Computed values

a-InGaZnO4 model prepared by cooling at 3 K/ps, Ga atom (neighbours O at 1.82, 1.84 and 1.88 Å; H at 1.63 Å; nearest metal In at 2.89 Å; 1.63 Å from the defect) at interstitial H (charge -1; as H on metal; nearest metals Ga at 1.6 Å, In at 2.1 Å, Zn at 2.6 Å, Zn at 3.2 Å and Zn at 3.3 Å) by DFT (r2SCAN) (remark: not checked against measurements; a learned potential made the glass; usually not the lowest form at this charge; includes a lasting rearrangement of the glass; without the cell's charged background, about 0.2 eV higher per unit of positive charge; with the core hole its sign may differ) → initial-state Ga 1s binding-energy shift (relative to its element's mean in the defect-free film) 0.05 eV, initial-state Ga 1s binding-energy shift (relative to the same atom without the defect) 0.28 eV
H interstitial near the Si(001) interface with Si4O5N2, distance to interface 1 = 4.3 Å, in a-Si4O5N2, CN(N) = 1 at q = +1, CN(Si) = 1 at q = -1 by TASK (remark: one site in one model; shallow levels aren't counted) → stable charge with the Fermi level at the VBM of Si 1 e, stable charge with the Fermi level at the CBM of Si -1 e
amorphous SiO2 with 4.1 OH per nm², reaction O-H* + HfCp(NMe2)3 → O-Hf(C5H5)(NMe2)2* + HNMe2 (HfCp(NMe2)3 = (cyclopentadienyl)tris(dimethylamido)hafnium) at a full inhibitor layer of trimethoxy(phenyl)silane (bound by SiPh(OMe)3 + H* → SiC8H11O2* + CH4O; 2.1 per nm²), 1.45 nm² cell, gas at 10 Pa by transition-state theory on ωB97M-V//r²SCAN+rVV10 (remark: not checked against measurements; an unconfirmed saddle; one patch of a glass that a learned potential made; the slab has a lower form; with estimated vibrations) → log10 of the net rate per site in s⁻¹, ignoring competing reactions (150 °C) -5.9, log10 of the net rate per site in s⁻¹, ignoring competing reactions (250 °C) -6.0, log10 of the net rate per site in s⁻¹, ignoring competing reactions (350 °C) -6.1
bare W(110), reaction Hf(NMe2)4 → C8H23HfN4* + H* (by C-H scission; Hf(NMe2)4 = tetrakis(dimethylamido)hafnium) at a full inhibitor layer of N,N-dimethylaniline (bound by PhNMe2 → C8H10N* + ½ H2; 2.0 per nm²), 1.48 nm² cell, gas at 10 Pa by transition-state theory on r²SCAN+rVV10 (remark: not checked against measurements; with estimated vibrations) → Arrhenius activation energy of the reaction from the adsorbed state (250 °C) 1.17 eV, log10 of the prefactor of the reaction from the adsorbed state in s⁻¹ (250 °C) 8.5, log10 of the rate constant of the reaction from the adsorbed state in s⁻¹ (250 °C) -2.8, log10 of the reverse rate constant in s⁻¹ (250 °C) 5.0, log10 of the reaction probability per collision (250 °C) -14.2
dissociation of adsorbed Ti(CH3)Cl into adsorbed Ti(CH3) and Cl on the N/Ti-terminated TiN(100) surface by rev-vdW-DF2 → Ti-Cl distance in the transition state (breaking bond) 3.83 Å, magnitude of the transition state's imaginary frequency (rigid slab) 63 cm-1, net Bader charge on the adsorbate in the transition state -0.31 e, zero-point correction to the forward barrier -0.02 eV
hafnium zirconate (HfZrO4) [No. 7], Al on the Zr site, polar orthorhombic phase, Hf and Zr in alternate (001) planes, charge -1, atom: O with 1 Zr at 2.02 Å and 2 Hf at 2.02 to 2.12 Å, 2.8 Å from the defect by DFT (r2SCAN) → Bader charge of O (ground state) -1.27 e, change in the Bader charge of O (from the perfect crystal) 0.07 e
near-interfacial V_O in an amorphous HfO2/InGa3Zn2O8 bilayer, both layers amorphous, in the amorphous InGa3Zn2O8, 2.5 Å away from interface 1 by hybrid DFT (HSE06) (remark: one site in one model; a metastable level; the glass itself may hold the carrier; this method missed its lab check) → transition level above valence band of amorphous InGa3Zn2O8 (+1/0) 2.32 eV
elementary step Al(acac)(CH3CH(CH2)CH3)2* → Al(acac)(CH3CH(CH2)CH3)* + CH3CH(CH2)CH3* over CoAl(110) with mixed Al/Co termination, acac: acetylacetonate by rev-vdW-DF2 (remark: this method missed its lab check; the program warned about an electronic state; an earlier saddle may be higher) → activation barrier from the adsorbed reactant 0.74 eV, energy of the transition state relative to the gas-phase reactant -1.33 eV
hydroxylated (-111) surface of monoclinic ZrO2, with 4.5 bridging OH groups per nm², reaction O-H* + HfCl4 → O-HfCl3* + HCl at a full inhibitor layer of bis(dimethylamino)dimethylsilane (bound by SiMe2(NMe2)2 + H* → SiC4H12N* + C2H7N; 2.3 per nm²), simulation cell cross-section 1.33 nm² by ωB97M-V//r²SCAN+rVV10 (remark: not checked against measurements; other bonds change too; the reference layer relaxed to a lower form) → reaction energy (from the separated reactants to the separated products) 1.84 eV
gaseous Co(O)H2⁺, triplet, rearranged, cation of: dihydridooxocobalt by ωB97X-D3(BJ) → harmonic wavenumber (mode 1 of 6 in ascending order) 141 cm-1, harmonic wavenumber (mode 2 of 6 in ascending order) 409 cm-1, harmonic wavenumber (mode 3 of 6 in ascending order) 587 cm-1, harmonic wavenumber (mode 4 of 6 in ascending order) 1665 cm-1, harmonic wavenumber (mode 5 of 6 in ascending order) 3820 cm-1, harmonic wavenumber (mode 6 of 6 in ascending order) 3897 cm-1
clean p(2×2)-reconstructed Ge(100) surface with asymmetric (buckled) dimers after uptake of 1.6 N atoms/nm², reaction N(g) → N(surface), 1.28 nm^2 surface supercell by rev-vdW-DF2//r²SCAN+rVV10 (remark: r2SCAN+rVV10 missed its lab check on metals; a rebuilt layer, which a real surface needn't reach) → mean reaction energy (from zero up to this coverage) -4.92 eV
gas-phase negative ion formation via e⁻ + ReOF3 → ReOF2 + F⁻ by CCSD(T)//ωB97X-D3(BJ) (remark: not checked against measurements) → thermochemical threshold energy at 0 K 0.64 eV
polar orthorhombic (Pca21) ZrO2 with Al on 6.25% of the cation sites and Ta on 6.25% of the cation sites, biaxially strained (-2%) (001) film, one Zr28Al2Ta2O64 special quasi-random supercell, monodomain state, direction 1 the long axis and direction 3 the polar axis, with P measured from fluorite by DFT (r2SCAN) (remark: not checked against measurements) → piezoelectric constant e31 -1.69 C/m², piezoelectric constant e32 -2.13 C/m², piezoelectric constant e15 -0.30 C/m², piezoelectric constant e24 0.66 C/m²
reactant complex of the gas-phase reaction Mo(MeCp)(CO)2(NO) + Si(OH)4 → Mo(OSi(OH)3)(CO)2(NO) + MeCpH, singlet; second reactant: a molecular model of a silanol, in a model with no Si-H; surface modeled: silica; MeCpH: 1-methylcyclopentadiene by ωB97X-D3(BJ) → H-C distance (bond that the reaction forms) 3.94 Å, H-C Mayer bond order (bond that the reaction forms) 0.00
iridium (Ir) [No. 225], unsupported 1.16-nm-thick nanosheet with (100) faces, made, 6 ML, T = 300 K, I ∥ [011], atomic-sphere projection by DFT (r2SCAN) → share of the ballistic conductance (layer 1 from the top) 19.2 %, share of the ballistic conductance (layer 2 from the top) 15.3 %, share of the ballistic conductance (layer 3 from the top) 15.5 %
fluorine interstitial (F_i) in a-In-Ga-Zn-O with In:Ga:Zn = 1:1:4, fluoride site at q = -1, bond lengths F–Zn 2.02 and 2.07 Å, F–In 2.23 Å, E_F at the CBM, relative to ½F2 by DFT (r2SCAN) (remark: a learned potential made the glass; not checked against measurements; one site in one model) → formation energy (charge -1) -3.26 eV
β-Si3N4 (0001) facet functionalized with NH2 at 6.0/nm² and NH at 6.0/nm², surface N atom (bonded to 2 H and Si, and to Al of the adsorbate; donating an H bond to N; level with the adsorbate-free surface's top heavy atom; one of 2 alike) beside the adsorbed product of the step N-H* + AlMe2Cl → N-AlMeCl* + CH4, adsorption density 0.67 nm⁻² by r²SCAN ΔSCF on r²SCAN+rVV10 geometries (remark: its lab check passed, but had no case like this; the product may have lower forms) → core-level N 1s binding energy (from the vacuum level of the adsorbate-free surface, calibrated to one measured line) 402.80 eV, core-level N 1s binding-energy shift (relative to the substrate's own line) 2.38 eV, initial-state part of the N 1s shift (relative to the substrate's own line) 1.58 eV, final-state (screening) part of the N 1s shift (relative to the substrate's own line) 0.80 eV
a-InGaZnO (In:Ga:Zn = 1:1:2), O atom (of a hydroxyl; neighbours Ga at 1.94 Å (which has 4 O), Zn at 2.05 Å (4 O), Zn at 2.21 Å (5 O); H at 0.998 Å; 1.0 Å from the defect) at interstitial H (charge +1; as a hydroxyl; nearest metals Ga at 2.4 Å, Zn at 2.5 Å, Zn at 2.6 Å, Zn at 2.8 Å and Ga at 2.9 Å) by DFT (r2SCAN) (remark: such values missed their lab check; a learned potential made the glass) → quadrupole coupling C_Q of ¹⁷O -4.44 MHz, field-gradient asymmetry η 0.53
clean (111) facet of Cu, reaction benzotriazole → C6H4N3* + H* (by N-H scission), 10 Pa gas pressure, 0.88 nm² cell by transition-state theory on optB88-vdW//r²SCAN+rVV10 (remark: r2SCAN+rVV10 missed its lab check on sticking probabilities) → Arrhenius activation energy of the reaction from the adsorbed state (250 °C) 0.65 eV, log10 of the rate constant of the reaction from the adsorbed state in s⁻¹ (250 °C) 6.8, log10 of the reverse rate constant in s⁻¹ (250 °C) 4.8, log10 of the reaction probability per collision (250 °C) -3.2
monoclinic hafnium(IV) oxide, Ru on the Hf site, charge +1, spin 3/2, about C1 symmetry, nucleus: Hf with 7 O at 2.03 to 2.22 Å, 3.18 Å from the atom with the most spin by PBEsol on HSE06 geometries → net spin on the atom (in its Voronoi cell) 0.005 electrons
clean (0001) facet of Ru, tricarbonyl(trimethylenemethane)ruthenium adsorbed on a full inhibitor layer of bis(dimethylamino)dimethylsilane (bound by SiMe2(NMe2)2 → SiC6H17N2* + ½ H2; 1.9 per nm²), less one molecule per cell,, simulation cell cross-section 1.57 nm² by r²SCAN+rVV10 → shortest distance from the molecule's C to the surface's Ru 2.04 Å, height of the precursor's Ru above the undisturbed layer's top heavy atom -2.4 Å, net Bader charge of the adsorbed molecule -1.74 e
amorphous In-Ga-O with In:Ga = 3:1, O atom (bonded to 4 In at 2.12 to 2.27 Å), defect-free quenched configuration #4 by HSE06 on r²SCAN geometries (remark: such values missed their lab check; a learned potential made the glass) → quadrupole coupling C_Q of ¹⁷O 2.33 MHz
neutral Al atom interacting with a neutral S atom in vacuum, lowest-energy state found, μ > 0 for S(δ+) polarity by scalar-relativistic r²SCAN → dipole moment (0.125 Å apart) 1.80 D, dipole moment (0.15 Å apart) 1.86 D, dipole moment (0.2 Å apart) 2.02 D, dipole moment (0.25 Å apart) 2.10 D, dipole moment (0.3 Å apart) 0.38 D, dipole moment (0.35 Å apart) 0.88 D
decomposition of adsorbed Al(CH3CH(CH2)CH3)3Br to adsorbed Al(CH3CH(CH2)CH3)3 and adsorbed Br on γ-TiAl(110) with Al termination by harmonic transition-state theory on optB88-vdW//rev-vdW-DF2 (remark: the same calculation in rev-vdW-DF2 missed its lab check on barriers; only an estimate, as no saddle converged) → log10 of the forward rate constant in s⁻¹ (200 °C) 9.2, log10 of the forward rate constant in s⁻¹ (300 °C) 9.9, log10 of the forward rate constant in s⁻¹ (400 °C) 10.3, log10 of the backward rate constant in s⁻¹ (300 °C, per site at unit coverages) 13.1